## KLuS2(10-14)/InP(110) stack
r²SCAN+rVV10 with HSE06 band edges results
valence band offset of KLuS2 with respect to InP: -0.767 eV
conduction band offset of KLuS2 with respect to InP: 1.13 eV

## FeAl6(111)/Al(111) junction, lattice match 2
r²SCAN+rVV10 results
ideal work of separation: 1.84 J/m²
minimum interfacial distance: 2.44 Å
interfacial contact potential: 0.252 eV

## rock-salt MgSe
HSE06 results
calculated Eg^dir: 3.52 eV
calculated E_gap with SO coupling: 2.51 eV
observed: MgSe (zincblende, F-43m): band gap = 4.0 eV

## hexagonal BeSe (P6_3/mmc)
r2SCAN results
mass per unit volume: 4.92 g/cm^3
E_hull (compound itself excluded from the hull): 565 meV atom⁻¹
E_coh per atom: 3.54 eV per atom
observed: BeSe (F-43m): cohesive energy = 725 kJ/mol (heats of formation); BeSe (zincblende, F-43m): density = 4.32 g/cm³ (calculated density)

## K0.5Ag0.5NbO3/AgNbO3 interface (substrate: SrTiO3(001))
a dielectric-dependent hybrid+SOC results
remark: this method failed a lab check: barrier for electrons
conduction band offset of AgNbO3 with respect to K0.5Ag0.5NbO3: -0.0169 eV

## Co2FeAl(111)/hexagonal CdS(10-10)
r²SCAN+rVV10 with HSE06 band edges results
remark: this method failed a lab check: a barrier's change between two metals on one substrate
electron Schottky barrier: 0.502 eV
hole Schottky barrier: 1.69 eV

## ZrTe3(001)/MgV2O6(001) junction
r²SCAN+rVV10 results
minimum interfacial distance: 3.19 Å
interface dipole (ID): -0.170 eV

## Fm-3m Au(100) on P212121 KAs(001)
r²SCAN+rVV10 results
remark: this method failed a lab check: work of separation
ideal work of separation: 0.832 J/m²